First-principles data

## NiPd3InSb (space group P3m1)
DFT (LDA) results
density of states within about 0.2 eV of the Fermi level: 0.587 states/eV per atom

## Pb₄SnSe₃Te₂ (space group R3m), under biaxial strain of +0.75% in the (112̄0) plane
DFT (PBEsol) results
energy relative to the unstrained cell: 0.957 meV/atom
mean in-plane stress, positive in tension: 0.694 GPa